Simulation summary

| Crystal | Space group | System | Method | Remark | Formation energy [eV] |
|---|---|---|---|---|---|
| ScInAlN3 | P3m1, no. 156 | neutral N-site vacancy (next to 3 Al and 3 In), 24-atom host supercell, chemical potentials taken from the elemental phases | LDA | - | 3.0 |
| Li3Bi (lithium bismuthide) | P63/mmc, no. 194 | neutral Bi-site vacancy, in the lithium-rich limit, using a cell of 24 atoms | r2SCAN+D3(BJ) | doubtful: it includes the strain energy of another functional's geometry | 1.1 |
| Ru (ruthenium metal) | - | neutral vacancy, 36-atom host supercell, chemical potentials taken from the elemental phases | MACE-MPA-0 (machine-learned potential) | - | 2.9 |
| K2Se3 (potassium triselenide) | Cc, no. 9 | neutral native Se interstitial, in the potassium-rich limit, using a cell of 30 atoms | SCAN | doubtful: it includes the strain energy of another functional's geometry | 2.2 |
| SnSi3O8 | Cmmm | neutral H interstitial, 24-atom cell, from the pure elements | MACE-MPA-0 (machine-learned potential) | - | 0.7 |
| 4H-silicon carbide | P63mc, no. 186 | neutral C-site vacancy (site 1 of 2), in the silicon-rich limit, using a cell of 72 atoms | r2SCAN | - | 4.6 |
| CdZn2S2Se | P3m1 | neutral O interstitial, 24-atom cell, from the pure elements | PBE+D3(BJ) | doubtful: it includes the strain energy of another functional's geometry | -0.1 |
| Hf2SnSiO8 | I-4m2, no. 119 | neutral Hf-site vacancy (8-fold site), 24-atom host supercell, chemical potentials taken from the elemental phases | PBE | - | 17.3 |